DFT results

- Mg7ScRh2Ag6 (I4mm): DFT-r2SCAN volume 17.4 Å³ per atom
- RbNaLiAsCl6 (R3): DFT-r2SCAN volume 29.0 Å³ per atom